Q: What does PET-OMat-S+D3(BJ) (machine-learned potential) give for InGaSSe₂ (R3m)?
A: The elastic stiffness c44 is 10.15 GPa and the Poisson's ratio (Hill) is 0.271.